First-principles data

Task: estimate the HSE06 result for the Ca<sub>Al</sub>–Ca<sub>Al</sub> complex in w-aluminum nitride (charge 0, spin 1, about C1 symmetry, nucleus: Al with 4 N at 1.85 to 1.95 Å, 4.93 Å from the atom with the most spin) (remark: the isotropic part lacks core polarization).
Answer: principal ²⁷Al hyperfine value (smallest in size) -9.29 MHz, principal ²⁷Al hyperfine value (middle in size) -10.5 MHz and principal ²⁷Al hyperfine value (largest in size) -10.8 MHz